- H-covered AlN(000-1), reaction GaCH3(g) + H* → GaH(CH3)* (insertion in a surface bond) at a surface N atom, H on three top atoms in four, 1.00 nm² cell: r²SCAN+rVV10 Bader charge of the reacting N atom at the transition state -2.26 e, Bader charge of the reacting H atom at the transition state 0.00 e, Bader charge of the reacting Ga atom at the transition state 0.88 e
- fluorinated MgO(111), with 13.1 F per nm², reaction Mg* + 2 F* + 2 CH4(g) → Mg vacancy + Mg(CH3)2(g) + 2 HF(g) at a top Mg atom (originally bonded to 3 O and 3 F), surface area of 1.22 nm² per cell: HSE06-D3(BJ)//r²SCAN+rVV10 (remark: r2SCAN+rVV10 missed its lab check on which materials etch) overall reaction energy per removed atom 11.14 eV
- orthorhombic Sb2Se3 (Pnma, no. 62), zirconium-on-antimony substitution, Wyckoff position 4c, coordinated by 5 Se at an average distance of 2.84 Å: HSE (remark: less sure for a partly filled d or f shell; this method missed its lab check) (+1/-1) transition level above the valence band 1.16 eV, (+1/-1) transition level below the conduction band 0.29 eV
- free-standing rutile (P42/mnm) GeO2(101) slab with 6 cation layers, cell: 2×1, cell area: 46 Å², HF uptake: 2 per face per cell: r²SCAN+rVV10 (remark: not checked against measurements) mean metal–ligand bond distance ⟨d⟩ in metal layer 1 numbered from the surface and averaged over the two faces 1.863 Å, mean metal–ligand bond distance ⟨d⟩ in metal layer 2 numbered from the surface and averaged over the two faces 1.887 Å, mean metal–ligand bond distance ⟨d⟩ in metal layer 3 numbered from the surface and averaged over the two faces 1.888 Å
- hydroxylated anatase TiO2(001), with 4.7 terminal OH per nm², surface Ti atom (bonded to 5 O, and to I of the adsorbate; 1.6 Å below the adsorbate-free surface's top heavy atom; one of 3 alike) beside intact adsorbed HfI4, coverage 0.78 per nm²: r²SCAN ΔSCF on r²SCAN+rVV10 geometries (remark: its lab check passed, but had no case like this; the real surface's full reconstruction is left out; less sure, as electrons probably drifted into a level that the hole pulls down; less sure for a transition metal in a compound) XPS chemical shift of Ti 2p3/2 from the substrate component -0.43 eV, final-state contribution to the Ti 2p3/2 core-level shift relative to the substrate peak -0.14 eV
- Al7BN8 (Cm, no. 8), ruthenium in an interstitial position, atomically ordered alloy: r²SCAN with HSE06 band edges (remark: a lower state may be missing; less sure for a partly filled d or f shell; a charge may not be stable; an unsure finite-size correction; the host's gap may be too narrow) (+4/+3) transition level above the valence band 0.07 eV, (+4/+3) transition level below the conduction band 5.01 eV
- free-standing ZnO (100) thin film of 6 cation layers (body-centred tetragonal, P42/mnm), orientation referred to a 5.5 Å × 5.5 Å × 3.3 Å cell, 2×1 periodic cell, after adsorption of 2 H2O per 36 Å² on each face: r²SCAN+rVV10 (remark: not checked against measurements) percent change in the distance between cation planes 1 and 2 with respect to the bulk (counting inward from each surface and averaging the two) 1.7 %, percent change in the distance between cation planes 2 and 3 with respect to the bulk (counting inward from each surface and averaging the two) 0.5 %, percent change in the distance between cation planes 3 and 4 with respect to the bulk (counting inward from each surface and averaging the two) 0.2 %
- elementary step CoCl2* → CoCl* + Cl* on CoSi(100) (Co/Si termination, CH3 precoverage 6.8 nm⁻²), in-plane cell area 1.17 nm²: rev-vdW-DF2 (remark: this method missed its lab check on clean surfaces' barriers; the barrier may be too high, as the path starts above the reactants' lowest state; the layer rearranges into a higher form than its reference, and a lower one may exist) saddle-point energy with respect to the gaseous reactant -1.98 eV, transition-state energy relative to that on the clean surface, both referenced to the gas phase 1.35 eV